Ge2NiY (No. 166) by r2SCAN+rVV10 => average DOS within approximately ±0.2 eV of the Fermi level 0.294 states/eV per atom, average band velocity magnitude at EF 6.499 10⁵ m/s, unscreened plasma energy averaged over polarisation directions 4.499 eV, unscreened plasma energy in the basal plane 4.445 eV, Drude ħω_p (c-axis component) 4.603 eV, product of resistivity and electron mean free path, averaged over directions 17.61 10⁻¹⁶ Ω m²
GaZnZr6 (No. 187) by LDA => average DOS within approximately ±0.2 eV of the Fermi level 1.070 states/eV per atom
Ba2CuF2O2 (No. 139) by vdW-DF2 => average DOS within approximately ±0.2 eV of the Fermi level 0.116 states/eV per atom
LiMgLaPd2 (I-4m2) by OFR2 => average DOS within approximately ±0.2 eV of the Fermi level 0.480 states/eV per atom
CuTiZr2 (No. 131) by r2SCAN+SOC => average DOS within approximately ±0.2 eV of the Fermi level 1.193 states/eV per atom
FeB-type HfSi (Pnma), +2.25% shear strain between [010] and [100] by HSE06 => average DOS within approximately ±0.2 eV of the Fermi level 0.171 states/eV per atom, E(ε) − E(0) 4.236 meV/atom, shearing stress 3.545 GPa
ZrTiPtSe6 (P3m1) by HSE06+D3(BJ) => average DOS within approximately ±0.2 eV of the Fermi level 0.107 states/eV per atom
HfMoPdTi (No. 216) by AM05 => average DOS within approximately ±0.2 eV of the Fermi level 0.442 states/eV per atom, average band velocity magnitude at EF 3.867 10⁵ m/s